DFT results

We ran PBEsol on a 2D form of SnZrTeS3 (remark: doubtful: differences from other cells or methods may come from unequal k-meshes, smearings or other settings) and found that its in-plane ⟨Y2D⟩ is 53.38 N/m.
When chalcopyrite BeCN2 (I-42d) is calculated with PBEsol, the Voigt–Reuss–Hill shear modulus is 295.1 GPa, the isotropic Young's modulus in the Voigt–Reuss–Hill (VRH) scheme is 681.8 GPa, the C11 is 642.5 GPa, the C12 is 114.3 GPa and the C13 is 219.9 GPa.